First-principles data

interstitial O in amorphous In-Ga-Zn oxide (In:Ga:Zn = 1:3:2), at a site where it rests at charge 0 as a peroxide ion, with O bonded to Zn at 1.98 Å, Zn at 2.07 Å, and O bonded to Ga at 1.85 Å, Ga at 2.13 Å, Fermi level at the conduction band minimum, against ½O2 / r²SCAN (remark: a learned potential made the glass; not checked against measurements, and a related check on crystals missed; one site in one model; includes a lasting rearrangement of the glass) / E_form, charge state -2: -1.10 eV
H/Si(100)-(2×1) at one H per dimer atom, reaction Si-H* + HfCp2Cl2 → Si-Cl* + HfH(C5H5)2Cl (HfCp2Cl2 = dichlorobis(cyclopentadienyl)hafnium), 1.18 nm² supercell / ωB97M-V//r2SCAN+rVV10 (remark: r2SCAN+rVV10 missed its lab check on barriers) / activation barrier from the adsorbed state: 1.43 eV / saddle-point energy relative to the isolated reactants: 0.69 eV
reaction SnBrI₃(g) + e⁻ → SnI₃⁻(g) + Br(g) / r2SCAN-D4//ωB97X-D3(BJ) (remark: not checked against measurements) / thermodynamic energy threshold E_thr at 0 K: -0.97 eV
adsorbed Ti(NH₃) on N/Ti-terminated TiN(100) / rev-vdW-DF2 / net charge of the adsorbed species by Bader analysis: 0.88 e / ΔΦ upon adsorption (1 adsorbate per 1.07 nm²): -0.90 eV / upper end of the adsorbate's harmonic vibrational spectrum: 3410 1/cm
α-quartz SiO₂(0001) surface with 9.7 geminal OH groups per nm², etch step (*O)2SiF(OH) + HF(g) + NH3(g) → (*O)2SiF2 + H2O(g) + NH3(g) (HF replacing OH, with NH3 as the proton's relay), 1.44 nm² surface cell / r2SCAN+rVV10 (remark: the saddle covers only a later part of the step; the saddle may be that of another motion) / ΔE_ZPE of the transition state vs. separated reactants: 0.18 eV
tricarbonyl(2,3-dimethylbutadiene)ruthenium adsorbed on Ru(0001), with a quarter layer of O in hcp hollows (2×2), coverage 0.99 per nm², reacted: split into RuC8H10O2 (on Ru) and CO (on Ru), 1 Ru-C bond opened / rev-vdW-DF2 (remark: not checked against measurements; other products may be lower) / E_ads for reactive adsorption from the gas phase (negative if exothermic): -3.31 eV
the gas-phase dissociation Nb(NtBu)Br⁻ → Nb(NtBu)⁻ + Br / ωB97M-V//ωB97X-D3(BJ) (remark: not checked against measurements) / ΔE_diss(0 K): 4.65 eV
Σ9 (114)[1-10] symmetric tilt grain boundary in bcc Mo / LAK + Landauer transport (remark: the same calculation in r2SCAN missed its lab check) / RA: 0.956 fΩ m² / average reflection probability R: 53.1 % / area-normalized Landauer conductance: 0.5557 ×10¹⁵ S/m²
ferroelectric orthorhombic hafnium(IV) oxide, lutetium substitutional on hafnium, total spin moment of 1 μB in the 0 charge state and 0 μB in the -1 charge state / HSE06 (remark: the same atoms are lower as another defect; such values missed their lab check) / effective mode energy in charge state 0, one-dimensional 0/-1 configuration coordinate: 25 meV / Franck–Condon energy E_FC in final charge state -1, from the ground-state geometry of initial charge state 0: 1.37 eV / electron–phonon coupling strength (Huang–Rhys factor) in charge state -1, from the geometry of charge state 0: 41 / effective mode energy in charge state -1, one-dimensional 0/-1 configuration coordinate: 29 meV / spectral width of the emission at T = 0 K (e⁻ capture, initial q = 0): 0.58 eV
the reaction NO* → N* + O* on Al-terminated RuAl(100) / harmonic transition-state theory on RPBE//rev-vdW-DF2 / log10 of the forward rate constant in s⁻¹ at 200 °C: 12.8 / log10 of the forward rate constant in s⁻¹ at 300 °C: 12.8 / log10 of the forward rate constant in s⁻¹ at 400 °C: 12.8 / log10 of the reverse rate constant in s⁻¹ at 300 °C, per site at unit coverages: -4.2
gaseous SiCl2(OSiH3)⁻, singlet, anion of: dichloro(siloxo)silicon / ωB97X-D3(BJ) / minimum Si–Cl distance between central atom and ligand: 2.225 Å / largest Si–Cl separation between centre and ligand: 2.239 Å / r(Si-O) (center to ligand): 1.698 Å / Cl-Si-Cl angle (at the central atom): 96 degrees / smallest Cl-Si-O angle (at the central atom): 96 degrees / largest Cl-Si-O angle (at the central atom): 97 degrees
Si₀.₅Ge₀.₅(100)-2×1 capped with one H per dimer atom, etch step (*Ge)(*GeH)(*Si)SiH + H(g) → (*Ge)(*Si)SiH2 + *GeH• (H• breaking the Si-Ge dimer bond, from the Si side), Si site, starting bonds (Å): H 1.49, Si 2.36, Ge 2.40, Ge 2.45, cell 1.22 nm² / rev-vdW-DF2//r2SCAN+rVV10 (remark: not checked against measurements; one random arrangement of the alloy) / reaction energy relative to the separated reactants: -1.58 eV
As dangling bond backed by one As atom, one Ga atom and one In atom near the Al₂O₃ interface with the As-terminated (001) face of In₀.₅Ga₀.₅As, 1.3 Å into the In0.5Ga0.5As from interface 1, the upper As-terminated (001) face of In0.5Ga0.5As against Al2O3, total charge 0, reaction: As-H + H2O → As-OH + H2 / r2SCAN + harmonic transition-state theory (remark: one path at one site in one model; an end point may not be fully relaxed; more than one step, with one saddle converged; only H's modes are counted; no tunnelling; not checked against measurements) / forward kinetic isotope effect, k_H/k_D, at 125 °C: 3.7 / forward kinetic isotope effect, k_H/k_D, at 400 °C: 2.2
rutile tin(IV) oxide (space group #136), niobium substitutional on tin, charge +1, atom: O with 1 Nb at 1.99 Å and 2 Sn at 2.11 to 2.12 Å, 2.0 Å from the defect / PBEsol ΔSCF on r2SCAN geometries (remark: such values missed their lab check) / binding-energy shift of the O 1s photoemission peak from its position in the defect-free material: 0.43 eV
bare (110) face of tungsten, reaction [C5H4N]* + HfI4 → I* + [C5H4N]HfI3* at a full inhibitor layer of pyridine (bound by pyridine → C5H4N* + ½ H2; 4.7 per nm²), less one molecule per cell,, 1.48 nm² supercell / optB88-vdW//r2SCAN+rVV10 (remark: not checked against measurements) / adsorbed-product state energy with respect to the isolated reactants: -0.95 eV
scission of the bond to F in gaseous CF₃CF=CHF yielding CF₃CCHF, parent molecule: (Z)-1,2,3,3,3-pentafluoropropene / r2SCAN-D4//ωB97X-D3(BJ) (remark: not checked against measurements) / bond dissociation energy at 0 K: 5.07 eV
single H trapped at an O vacancy in amorphous Ga–Zn–O with an Ga:Zn cation ratio of 2:1, charge state -1, H bonded to Ga (1.63 Å) and Zn (1.75 Å), closest O 2.62 Å away from H / r²SCAN (remark: a learned potential made the glass; this method's wavenumbers just missed their lab check) / harmonic ν_max of H: 1699 1/cm / H Bader charge: -0.42 e
transfer of one H atom from adsorbed Cp to the Co(0001) surface to leave adsorbed cyclo[CCHCHCHCH] / harmonic transition-state theory on RPBE//rev-vdW-DF2 / log10 of the forward rate constant in s⁻¹ at 200 °C: 2.0 / log10 of the forward rate constant in s⁻¹ at 300 °C: 4.0 / log10 of the forward rate constant in s⁻¹ at 400 °C: 5.5 / log10 of the reverse rate constant in s⁻¹ at 300 °C, per site at unit coverages: 9.1
gas-phase dissociation SeMe(NHMe)⁺ → SeMe + NHMe⁺ (rearranged) / ωB97M-V//ωB97X-D3(BJ) (remark: not checked against measurements) / ΔE_diss(0 K): 0.60 eV
the gas-phase dissociation NiHBr⁺ (rearranged) → NiH + Br⁺ / ωB97M-V//ωB97X-D3(BJ) (remark: not checked against measurements) / ΔE_diss(0 K): 6.30 eV
bare, unpassivated (110) NiAl, surface Ni atom (bonded to 6 Al and 4 Ni, and to I of the adsorbate; 0.1 Å below the adsorbate-free surface's top heavy atom; one of 2 alike) beside reacted HI (split into I (on Al and Ni) and H (on Ni)), surface coverage 1.08 nm⁻² / RPBE ΔSCF on r2SCAN+rVV10 geometries (remark: its lab check passed, but had no case like this; other products may be lower) / E_B(Ni 2p3/2) (E_F = 0, calibrated to one experimental line): 852.61 eV / nickel 2p3/2 core-electron binding energy shift (ΔCEBE) from the same level in the substrate: -0.26 eV
intermediate of the gas-phase oxidative addition Ru(dmbd)(CO)2 + H2 → RuH2(dmbd)(CO)2, singlet, with both the old and the new bonds; dmbd: 2,3-dimethylbutadiene / PW6B95-D3(BJ)//ωB97X-D3(BJ) (remark: not checked against measurements) / enthalpy at 298 K with respect to the infinitely separated reactants: -62.8 kJ mol⁻¹
Mn substituting for Co at the coincidence interface of Si-terminated CoSi2(111) with β-Si3N4(0001), area per solute 0.49 nm², supercell with 4:1 surface cells, rotation angle 0°, in-plane strains in Si₃N₄ of -1.2% and -1.2% / r²SCAN (remark: this method missed its lab check; an idealized interface, with no sites tried inside the Si3N4; the fracture surfaces are metastable) / change in ideal work of separation per segregant atom, Rice-Wang thermodynamic model, segregant on the CoSi₂ fracture surface (negative if embrittling): 0.09 eV / ΔW_sep (solute on the CoSi₂ fracture surface): 0.03 J/m²
[Fe(C₃H₅NO₂S)(H₂O)₃]⁺(aq), octahedral, sextet, ligand bound by 1 amine N, 1 carboxyl O and 1 thiol S; ligand, in any protonation state: L-cysteinate / B3LYP-D4/C-PCM with no outer waters (remark: a ligand is largely a radical, so the oxidation state is only formal) / internuclear distance between the most positively charged H and the O bonded to it: 0.972 Å / zero point energy E_ZP: 429.0 kJ mol⁻¹ / ligancy of Fe: 6
TaC (space group Fm-3m), randomly placed C vacancies, 12.0 per 100 lattice sites, or 24% of the C sites / PBEsol / root-mean-square displacement of atoms from their ideal lattice positions: 0.05 Å / largest principal strain against the perfect crystal at equal volume (in any cell, uncertain by up to 2 points): 0.1 %
a-SiN:H ([H] = 20 at.%, cell composition Si₄₄N₆₂H₂₆), one Ar atom, in one cell's bottleneck window, ringed by 9 silicon and 9 nitrogen atoms, centered 1.69 Å from the nearest atom of the unperturbed matrix, closest approach 2.23 Å between argon and hydrogen / r2SCAN+rVV10 (remark: not checked against measurements; the glass is a bond-switching model) / percolation barrier for permeation through the glass, measured from the free gas: 1.58 eV / diffusion energy barrier ΔE_diff (top of the easiest pathway through the glass, with the lowest-energy site as zero): 1.89 eV / change in the permeation barrier due to zero-point motion: 0.03 eV
TiCl(NH₃) → Ti(NH₃) + Cl (gas phase) / r2SCAN-D4//ωB97X-D3(BJ) (remark: not checked against measurements; a ground state's spin is unsure) / bond dissociation energy at 0 K: 5.32 eV
gaseous TiCpF2, name: (cyclopentadienyl)difluorotitanium / ωB97M-V//ωB97X-D3(BJ) (remark: a ground state's spin is unsure) / Ti 3d character of the added electron's orbital in the geometry-optimised anion: 80 % / C 2p character of the added electron's orbital in the geometry-optimised anion: 8 % / F 2p character of the added electron's orbital in the geometry-optimised anion: 7 % / added-electron orbital character not attributable to occupied free-atom shells (geometry-optimized anion): 5 % / r_rms (added-electron orbital, anion at its optimized geometry): 1.3 Å
amorphous phase of InGaZnO₄ (270 K/ps quench), O atom (bonded to 1 In, 2 Ga and 1 Zn at 1.89 to 2.24 Å), pristine structure from quench run 2 / HSE06 on r2SCAN geometries (remark: such values missed their lab check; a learned potential made the glass) / ¹⁷O quadrupole coupling constant (C_Q): 1.74 MHz
Si-alloyed polar Pca2₁ Hf₀.₅Zr₀.₅O₂ with Si on 3.12% of cation sites, 0 GPa, Zr₁₆Hf₁₅SiO₆₄ quasirandom supercell, single configuration / r2SCAN+rVV10 / density: 8.082 g/cm^3 / effective phonon frequency of the polar modes: 310 1/cm
wurtzite Al0.75Sc0.25N with Y on 4.17% of the cation sites, stress-free, one quasi-random Al34Sc12Y2N48 cell / PBEsol / open-circuit longitudinal sound velocity along the c axis: 8.71 km/s
polar o-phase (Pca21) Hf₀.₅Zr₀.₅O₂ (011) film with 8 layers of metal ions and vacuum on both sides, c as the polar axis, Hf layers alternating with Zr layers, 37 Å² surface cell with 2 H₂O added to each side and 1 H⁺ removed from the positive side and placed on the negative side / r2SCAN+rVV10 (remark: not checked against measurements) / specific surface energy (mean of both faces, relative to the crystal and free H2O at 0 K): 0.4 J/m² / excess energy over the bulk monoclinic (P21/c) polymorph and free H₂O molecules at 0 K: 160.5 meV per cation / bulk energy difference ΔE, parent phase minus monoclinic (P21/c) phase: 38.7 meV per cation